Calculated properties

formula	case	method	remark	C_Q(²H) [MHz]	electric-field-gradient (EFG) asymmetry η
melt-quenched amorphous InGaZnO4 (quench rate 3 K/ps)	H atom (of a hydroxyl; nearest O at 1.018 and 1.67 Å; its O has Ga at 1.93 Å (which has 4 O), In at 2.25 Å (5 O), Zn at 2.27 Å (4 O)) at interstitial H (charge -1; as a hydroxyl; nearest metals Zn at 2.4 Å, Ga at 2.5 Å, In at 2.6 Å, In at 2.7 Å and Zn at 3.0 Å)	LAK on r2SCAN geometries	such values missed their lab check, which had only other elements; a learned potential made the glass; it may ionize in a larger cell; metals trap two of the electrons, and in HSE06 such forms are almost never as stable as charge +1; includes a lasting rearrangement of the glass	0.157	0.06